Computed values

When N_O in a-InGaZnO₄ (at an O site with original bond lengths of 1.83 and 1.85 Å (Ga–O) and 1.96 Å (Zn–O)) is calculated with r²SCAN (remark: a learned potential made the glass; not checked against measurements, and a related check on crystals missed; a single hole may be bound too weakly; one site in one model), the E_CBM - E(+1/0) is 1.32 eV, the E_CBM - E(0/-1) is 0.26 eV, the E(+1/0) - E_VBM is 0.12 eV and the E(0/-1) - E_VBM is 1.19 eV.
When randomly placed Si atoms on Ti sites in TiN in Fm-3m (12.0 per 100 lattice sites, or 24% of the Ti sites) is calculated with PBEsol, the ρ is 5.26 g/cc and the ΔV/V0 vs. the defect-free crystal with equal site count (uncertainty ≥ 0.5 percentage points) is -3.3 %.
We ran r²SCAN on r²SCAN+rVV10 geometries on reacted BCl3 (split into BCl2 (on N and Si) and Cl (on Si)) on β-Si₃N₄ (0001) surface without adsorbates (areal coverage of 0.67 per square nanometer) (remark: the surface is metastable, as it has a lower form; other products may be lower) and found that its adsorption-induced vacuum level shift ΔE_vac (relative to the surface without adsorbate) is -0.27 eV.
When a free-standing 0.63 nm thick (100) film of molybdenum in Im-3m, cubic (slab of 4 atomic layers, ordered Cl adlayer (10.1 atoms/nm²) on the top surface) is calculated with r²SCAN, the adsorption height of Cl relative to the highest film atom is 1.86 Å and the shortest Cl–Mo adsorbate–substrate distance is 2.40 Å.
We ran RPBE//rev-vdW-DF2 on the reaction Mo(C₆H₆)₂(g) + 2 SiH₄(g) → MoSi₂(s) + 2 C₆H₆(g) + 4 H₂(g) (remark: this method missed its lab check, putting depositions too far uphill) and found that its electronic contribution to the reaction energy is -3.25 eV, its reaction free energy at 200 °C with each gas at 1 bar is -5.01 eV, its reaction free energy at 300 °C with each gas at 1 bar is -5.36 eV and its reaction free energy at 400 °C with each gas at 1 bar is -5.71 eV.
We ran r²SCAN+rVV10 on a 3-atom Cu cluster on bare AlN(10-10) (lowest flat-lying form) and found that its min. d(Cu–Cu), intracluster is 2.32 Å, its minimum distance to surface N atoms is 1.93 Å, its qB(cluster) is -0.27 e, its sum of the Hirshfeld spin moments of the cluster atoms is 0.6 μB and its cluster adhesion energy referenced to the unrelaxed gas-phase cluster in its supported shape (positive means bound) is 5.32 eV.
We ran PBEsol (partly with r²SCAN force constants) + T-matrix and Boltzmann transport on a Sn_C center in 4H-silicon carbide in P6₃mc, hexagonal (4H, C h-site, charge state 0, defect density 1e20 cm-3, isotropic average) (remark: the same calculation in r2SCAN missed its lab check; from a small supercell, whose images affect the defect strongly) and found that its κL at 200 K is 197 W/m-K, its κL at 400 K is 107 W/m-K and its κL at 600 K is 77.5 W/m-K.
When the Zn–Sb pair (neutral atoms, isolated) (b = 0 trajectory on the lowest electronic state found, as a function of relative translational energy) is calculated with scalar-relativistic Hartree-Fock (remark: not checked against measurements), the classical turning point at 1 eV is 2.293 Å, the classical turning point at 3 eV is 2.034 Å, the classical turning point at 10 eV is 1.691 Å, the classical turning point at 30 eV is 1.401 Å, the classical turning point at 100 eV is 1.116 Å and the classical turning point at 300 eV is 0.884 Å.
When the Vac_O-Sn_Hf complex in monoclinic hafnium oxide (energetically preferred configuration in each charge state) is calculated with DD-r²SCAN (remark: the supercell may bias an open shell's anisotropy; not checked against measurements), the biaxial strain coefficient of the formation energy ((001) plane, tensile strain positive) in charge state -1, Fermi energy at the valence-band maximum is -92 meV/% and the linear coefficient of E_f(ε) for uniaxial stress in the [100] direction, ε > 0 in tension, charge state -1, εF at the VBM is -64 meV/%.
We ran ωB97M-V//r²SCAN+rVV10 on AlMe2Cl adsorbed on hydroxylated rutile SnO2(110), with 4.7 terminal OH and 4.7 bridging OH per nm² (coverage 0.78 per nm², intact) (remark: not checked against measurements; depends on the slab's thickness; at best metastable, as a reacted form is lower in r2SCAN+rVV10; a bond of the surface opens) and found that its adsorption energy relative to ½ [AlMe2Cl]2 is -1.18 eV.
We ran PBEsol on HSE06 geometries on the Hᵢ-F_O complex in alpha-quartz silica (charge +1, spin 1/2, about C1 symmetry, nucleus: O with 2 Si at 1.61 to 1.62 Å, 2.48 Å from the atom with the most spin) (remark: this charge is never the stable one) and found that its ¹⁷O isotropic hyperfine coupling constant is -13.9 MHz, its ¹⁷O anisotropic HFCC A_aniso (A∥ = A_iso + 2A_aniso) is -3.05 MHz, its nuclear quadrupole coupling constant of ¹⁷O is -5.05 MHz and its Voronoi atomic spin population ρ is 0.018 electrons.
We ran rev-vdW-DF2 on the reaction cyclo[C(CH2CH3)CH2CHCHCHCH]* → PhEt* + H* on Ru(0001) (PhEt: ethylbenzene) and found that its TS C···H distance (bond cleavage) is 1.66 Å, its magnitude of the TS imaginary frequency with the slab atoms held fixed is 849 cm-1, its Bader charge on the adsorbate in the transition state (net) is -0.40 e and its zero-point energy correction to the forward activation energy is -0.12 eV.
When a Ga atom (bonded to 4 O; 3.40 Å from the defect) at an O vacancy (charge +2; the missing O was bonded to 1 In, 1 Ga and 1 Zn; nearest metals Zn at 2.4 Å, In at 2.5 Å, Ga at 2.8 Å, Zn at 3.1 Å and Zn at 3.3 Å) in amorphous indium gallium zinc oxide with an atomic ratio of In:Ga:Zn = 1:3:2 is calculated with r²SCAN (remark: such values missed their lab check; a learned potential made the glass; the sign means little, as η is near 1), the gallium-71 quadrupolar coupling C_Q is 23.1 MHz and the ηQ is 0.96.
When the gas-phase oxidative addition Rh(CH2CHCH2)(CO)2 + Si2H6 → Rh(CH2CHCH2)(SiH3)2(CO)2 is calculated with ωB97M-V//ωB97X-D3(BJ) (remark: this method missed its lab check on activation energies), the ΔH‡(298 K) relative to separated reactants on the singlet surface is 27.5 kJ mol⁻¹.
When O⁻ formation from gaseous SeO₂Br₂ by electron-induced ion-pair dissociation, leaving SeOBr₂⁺ is calculated with ωB97M-V//ωB97X-D3(BJ) (remark: not checked against measurements; unsure, as CCSD(T) disagrees), the thermochemical threshold at 0 K is 11.03 eV.
When the fcc Ir bicrystal boundary of Σ3 asymmetric tilt type, (441)∥(225), tilt axis [1-10] is calculated with r²SCAN + Landauer transport (remark: this method missed its lab check; may not be converged), the resistance-area product is 0.279 fΩ m², the average probability that an electron coming from the (441) grain is reflected is 35.6 %, the average probability that an electron coming from the (225) grain is reflected is 36.4 % and the ballistic Landauer conductance per unit area is 1.289 ×10¹⁵ S/m².
When an O atom (bonded to 3 In and 1 Zn; 2.89 Å from the defect) at an O vacancy holding one H (charge +1; as H on metal; the missing O was bonded to 3 In and 1 Zn; nearest metals Zn at 1.8 Å, In at 2.1 Å, In at 2.5 Å, In at 2.6 Å and Zn at 3.6 Å) in amorphous indium gallium zinc oxide with an atomic ratio of In:Ga:Zn = 3:1:2 is calculated with r²SCAN (remark: not checked against measurements; a learned potential made the glass; without the cell's charged background, about 0.2 eV higher per unit of positive charge; with the core hole its sign may differ), the initial-state ΔBE(O 1s) vs. the O mean in the defect-free film is -0.09 eV and the O 1s binding energy shift without final-state effects, relative to the same atom in the absence of the defect is -0.04 eV.
When a C_O center in beta-gallium oxide (charge +1, spin 1/2, on the O site with 3 Ga at a mean 1.87 Å, about Cs symmetry, nucleus: Ga with 5 O at 1.90 to 2.07 Å, 2.99 Å from the atom with the most spin) is calculated with DD-PBE0 on HSE06 geometries (remark: this charge is never the stable one), the e²qQ/h for ⁶⁹Ga is 24.5 MHz and the Voronoi atomic spin population ρ is 0.004 electrons.
We ran LAK on r²SCAN geometries on β-Ga₂O₃ (C2/m) containing Mo_Ga defects at 9.5×10²⁰ cm⁻³ (2.5% of all Ga sites) (ordered neutral dopants, site CN = 6 (O neighbors), undoped-host lattice (r2SCAN), w/o SOC) (remark: not checked against measurements) and found that its computed mean energy of the lowest majority-spin impurity band in the gap (above the valence band edge) is 2.21 eV, its computed bottom of the lowest majority-spin impurity band in the gap (above the valence band edge) is 2.20 eV, its computed top of the lowest majority-spin impurity band in the gap (above the valence band edge) is 2.22 eV, its filling fraction of the lowest in-gap impurity band in the majority spin channel is 100 %, its share on Mo of the lowest majority-spin impurity band in the gap is 82 % and its share on Mo's neighbors of the lowest majority-spin impurity band in the gap is 9 %.
We ran one-shot HSE06 on r²SCAN+rVV10 orbitals and geometries on an unsupported (110) nanosheet comprising 8 cationic layers of orthorhombic Pca21-ZrO₂ (polar axis ∥ c, double-sided H₂O adsorption at 5 per 37 Å² per face) (remark: not checked against measurements; some molecules are loosely bound and turn easily; sensitive to the arrangement of H; the k-mesh can miss a band edge) and found that its mean electron affinity χ of the two faces, referenced to the bulk conduction band minimum is 0.90 eV.
We ran r²SCAN+rVV10 on the band of the Si-Si stretch of SiH3 bonded to Si (mixed with the motion of the slab's own bonds; 2 modes per cell) at the reacting site after the step Si2H6(g) → SiH3* + SiH3* (at the two atoms of one dimer (bare Si and bare Si)) on (2×1) Si(001) with H termination everywhere else (2.4 nm² supercell) (remark: the product may have lower forms) and found that its intensity-weighted centroid of the harmonic frequencies is 465 cm-1 and its harmonic vibrational frequency upon H-to-D isotopic substitution is 462 cm-1.
We ran LDA on a (111) superlattice of perovskite SrTiO3 and SrSnO3 (1 and 1 cation planes in turn, stress-free, space group P21/c, pseudocubic axes a ≤ b ≤ c, single domain at 0 K and fixed strain) (remark: the same calculation in r2SCAN+rVV10 missed its lab check; omits the quantum motion that keeps real SrTiO3 non-polar) and found that its εr (E ⊥ layers, between ±1 MV/cm) is 26.6, its dielectric polarisation induced along the layer normal by a 1 MV cm⁻¹ field is 2.27 μC/cm2 and its energy storage density (ESD) for a cross-plane field of 1 MV/cm is 1.13 J/cm³.
When RP-phase Sr₃Ti₂O₇ with 2 Ba_Sr per 2 f.u. (lowest arrangement found, stress-free, space group I4/mmm, the ideal Ruddlesden-Popper cell's axes a ≤ b, single domain at 0 K and fixed strain) is calculated with r²SCAN+rVV10 with PBEsol's Born charges and ε∞ (remark: this method missed its lab check), the effective k value along b over ±1 MV/cm is 144, the induced polarisation along the b axis at 1 MV/cm is 12.67 μC/cm2 and the energy storage density at 1 MV/cm along b is 4.69 J/cm³.
We ran RPBE + transition-state theory with r²SCAN vibrations on Al2Sc in Fd-3m (0.2 at.% excess Sc) (remark: the same calculation in r2SCAN missed its lab check on diffusion in compounds; a lower path may exist) and found that its local Arrhenius slope at 300 °C, as an activation energy, of the net-transport (not tracer) diffusivity of Sc is 1.45 eV, its base-10 logarithm of the net-transport diffusion coefficient of scandium, as distinct from its tracer value, in cm²/s at 100 °C is -24.1, its base-10 logarithm of the net-transport diffusion coefficient of scandium, as distinct from its tracer value, in cm²/s at 300 °C is -17.3 and its base-10 logarithm of the net-transport diffusion coefficient of scandium, as distinct from its tracer value, in cm²/s at 400 °C is -15.4.